DFT results

hybrid DFT (HSE06) predicts that monoclinic Mg₂CdHgZnSe₅ (space group Cm, monoclinic) (on the lattice of Mg2CdHgZnS5) has a theoretical minimum direct energy gap of 2.393 eV.
r2SCAN+rVV10 gives hexagonal LaZnSi (space group P-6m2, hexagonal) (+3% biaxial strain in the (0001) plane) a D(E) averaged from about 0.2 eV below to about 0.2 eV above E_F of 0.626 states/eV per atom, a mean Fermi velocity ⟨v_F⟩ of 3.641 10⁵ m/s, an energy relative to the unstrained structure of 23.82 meV per atom and a direction-averaged in-plane stress σ_ip (positive for tension) of 5.328 GPa.
DFT (r2SCAN) gives rhombohedral Y₆BiO₁₂ (space group R-3, rhombohedral) (-1.5% biaxial strain in the (11-20) plane) (remark: without LO-TO splitting) a highest-frequency Γ mode without LO–TO splitting of 649 cm^-1.
Experimentally, InSb (F-43m) has a band gap of 0.17 eV (ZnS type, 298 K). hybrid DFT (HSE06) predicts that zinc-blende InSb (space group F-43m) has a theoretical E_g of 0.26 eV.
DFT (r2SCAN) gives monoclinic In₃GaAl₂P₄As₂ (space group Cm, monoclinic) an average ε_∞ of 9.325 and a direction-averaged n(0) of 3.054.
DFT (r2SCAN) gives hexagonal Ti₄C₂SnP (space group P-6m2, hexagonal) a theoretical E_g of 0.00 eV.
DFT-PBEsol gives monoclinic Cu₂Ga₂STe₃ (space group C2, monoclinic) (+1.8% shear strain between [100] and [010]) a theoretical E_g of 0.39 eV.
DFT-PBEsol predicts that Ti2Ta4N3 (space group Cm) has a θ_D from elastic constants of 480.2 K.
hybrid DFT (HSE06) predicts that tetragonal nickel germanide (space group P4/nmm, tetragonal) (on the lattice of NiSi) has a theoretical E_g of 0.00 eV.
r2SCAN+rVV10 gives cubic MgZnGe (space group F-43m, cubic) a D(E) averaged from about 0.2 eV below to about 0.2 eV above E_F of 0.146 states/eV per atom.
PBEsol+DMFT predicts that tetragonal VMnAs (space group P4/nmm, tetragonal) has a long-time d-shell moment in the paramagnet (maximum over sites) of 3.421 Bohr magnetons and a largest instantaneous d-shell moment m_inst of 3.596 Bohr magnetons.
r2SCAN+SOC predicts that rhombohedral Ti₂NbMo₃N₆ (space group R3, rhombohedral) has a volume of 10.0 Å^3/atom.